hexagonal V2AlC [P6_3/mmc], Ta-on-Al substitution
functional: r²SCAN
atomic magnetic moment of tantalum: 0 Bohr magnetons
trace of the relaxation volume tensor: 3.7 Å3
shortest tantalum-vanadium distance: 2.74 Å
shortest tantalum-aluminum distance: 2.88 Å

cubic IrAl [Pm-3m], Ta-on-Ir substitution
functional: optB86b-vdW on r²SCAN geometries
atomic magnetic moment of tantalum: 0 Bohr magnetons